formula & space group & system & functional & enthalpy relative to the Pmma structure [meV/atom] \\
\hline
NaHg & Pm-3m, no. 221 & at 4 GPa & PET-OMat-S (machine-learned potential) & 7.900 \\
LaHfNO2 & I2_12_12_1, no. 24 & at 2.5 GPa & DFT (r2SCAN) & -113.5 \\